DFT results

| formula | system | functional | remark | E(O_i) − E(most stable O state there) [eV] |
|---|---|---|---|---|
| O diffusion along the coincidence interface of Ir(111) with bcc Ta(110) | matched at 6:5 surface cells, rotated by 19.5°, Ta strained by 0.8% and -1.3% | RPBE | the same calculation in r2SCAN missed its lab check; an idealized interface; the defect probably lies lower away from the interface | 0.00 |